binary-encounter-Bethe (BEB) theory on G0W0 levels//ωB97X-D3(BJ) gives gaseous GeCl3(OSiMe3) (name: trichloro(trimethylsiloxy)germane) (remark: not checked against measurements) a total electron-impact ionization cross section at 100 eV of 25.8 Å², a total electron-impact ionization cross section at 200 eV of 20.1 Å², a total electron-impact ionization cross section at 500 eV of 11.6 Å² and a total electron-impact ionization cross section at 1000 eV of 6.98 Å². binary-encounter-Bethe (BEB) theory on G0W0 levels//ωB97X-D3(BJ) predicts that gaseous GaH3(SMe2) (name: (dimethyl sulfide)trihydridogallium) (remark: not checked against measurements) has a total electron-impact ionization cross section at 100 eV of 13.9 Å², a total electron-impact ionization cross section at 200 eV of 11.0 Å², a total electron-impact ionization cross section at 500 eV of 6.54 Å² and a total electron-impact ionization cross section at 1000 eV of 4.03 Å². binary-encounter-Bethe (BEB) theory on G0W0 levels//ωB97X-D3(BJ) predicts that gaseous ZnF(NH2) (name: amidofluorozinc) (remark: not checked against measurements) has a total electron-impact ionization cross section at 100 eV of 6.81 Å², a total electron-impact ionization cross section at 200 eV of 6.22 Å², a total electron-impact ionization cross section at 500 eV of 4.24 Å² and a total electron-impact ionization cross section at 1000 eV of 2.77 Å². binary-encounter-Bethe (BEB) theory on G0W0 levels//ωB97X-D3(BJ) predicts that gaseous ZrF4(thf) (name: tetrafluoro(tetrahydrofuran)zirconium) (remark: not checked against measurements) has a total electron-impact ionization cross section at 100 eV of 20.1 Å², a total electron-impact ionization cross section at 200 eV of 17.3 Å², a total electron-impact ionization cross section at 500 eV of 10.9 Å² and a total electron-impact ionization cross section at 1000 eV of 6.81 Å². binary-encounter-Bethe (BEB) theory on G0W0 levels//ωB97X-D3(BJ) gives gaseous WHCl5 (name: pentachlorohydridotungsten) (remark: not checked against measurements) a total electron-impact ionization cross section at 100 eV of 21.5 Å², a total electron-impact ionization cross section at 200 eV of 16.6 Å², a total electron-impact ionization cross section at 500 eV of 9.49 Å² and a total electron-impact ionization cross section at 1000 eV of 5.69 Å². binary-encounter-Bethe (BEB) theory on G0W0 levels//ωB97X-D3(BJ) gives gaseous CHFBr2 (name: dibromofluoromethane) (remark: not checked against measurements) a total electron-impact ionization cross section at 100 eV of 10.9 Å², a total electron-impact ionization cross section at 200 eV of 8.57 Å², a total electron-impact ionization cross section at 500 eV of 5.02 Å² and a total electron-impact ionization cross section at 1000 eV of 3.04 Å². binary-encounter-Bethe (BEB) theory on G0W0 levels//ωB97X-D3(BJ) predicts that gaseous RhH2F (name: fluorodihydridorhodium) (remark: not checked against measurements; a species has a lower, rearranged form) has a total electron-impact ionization cross section at 100 eV of 8.31 Å², a total electron-impact ionization cross section at 200 eV of 7.04 Å², a total electron-impact ionization cross section at 500 eV of 4.40 Å² and a total electron-impact ionization cross section at 1000 eV of 2.73 Å². binary-encounter-Bethe (BEB) theory on G0W0 levels//ωB97X-D3(BJ) gives gaseous SiFCl2Br (name: bromodichlorofluorosilane) (remark: not checked against measurements) a total electron-impact ionization cross section at 100 eV of 13.2 Å², a total electron-impact ionization cross section at 200 eV of 10.4 Å², a total electron-impact ionization cross section at 500 eV of 6.09 Å² and a total electron-impact ionization cross section at 1000 eV of 3.68 Å². binary-encounter-Bethe (BEB) theory on G0W0 levels//ωB97X-D3(BJ) predicts that gaseous GaO2 (name: gallium dioxide) (remark: not checked against measurements) has a total electron-impact ionization cross section at 100 eV of 6.29 Å², a total electron-impact ionization cross section at 200 eV of 5.53 Å², a total electron-impact ionization cross section at 500 eV of 3.66 Å² and a total electron-impact ionization cross section at 1000 eV of 2.36 Å². binary-encounter-Bethe (BEB) theory on G0W0 levels//ωB97X-D3(BJ) predicts that gaseous NbF5(C2H4) (name: (ethylene)pentafluoroniobium) (remark: not checked against measurements) has a total electron-impact ionization cross section at 100 eV of 14.7 Å², a total electron-impact ionization cross section at 200 eV of 13.0 Å², a total electron-impact ionization cross section at 500 eV of 8.40 Å² and a total electron-impact ionization cross section at 1000 eV of 5.30 Å². binary-encounter-Bethe (BEB) theory on G0W0 levels//ωB97X-D3(BJ) predicts that gaseous PtF2 (name: platinum difluoride) (remark: not checked against measurements) has a total electron-impact ionization cross section at 100 eV of 7.94 Å², a total electron-impact ionization cross section at 200 eV of 6.98 Å², a total electron-impact ionization cross section at 500 eV of 4.49 Å² and a total electron-impact ionization cross section at 1000 eV of 2.82 Å². binary-encounter-Bethe (BEB) theory on G0W0 levels//ωB97X-D3(BJ) gives gaseous TiCl3(NHMe) (name: trichloro(methylamido)titanium) (remark: not checked against measurements) a total electron-impact ionization cross section at 100 eV of 18.5 Å², a total electron-impact ionization cross section at 200 eV of 14.6 Å², a total electron-impact ionization cross section at 500 eV of 8.48 Å² and a total electron-impact ionization cross section at 1000 eV of 5.12 Å².